DFT results

Y2ScInN4 [R3m], -4.5% biaxial strain in the (0001) plane, other dimensions held by PET-MAD-S 1.6 (machine-learned potential) -> strain energy per atom 78.22 meV atom⁻¹, mean in-plane normal stress in the tension-positive convention -23.02 GPa
TiSTe, nanosheet, +3% biaxial strain in its plane by DFT-r2SCAN -> strain energy per atom 14.05 meV atom⁻¹, mean normal membrane stress (tension positive) 2.214 N/m
W2NbCrN4 [P3m1], +2% biaxial strain in the (0001) plane by DFT-r2SCAN (remark: doubtful) -> strain energy per atom 17.48 meV atom⁻¹
MnCoPt6 [P4mm], +1.5% uniaxial strain along [100], other dimensions held by PET-OMat-S (machine-learned potential) -> strain energy per atom 2.743 meV atom⁻¹, uniaxial normal stress (compression negative) 3.886 GPa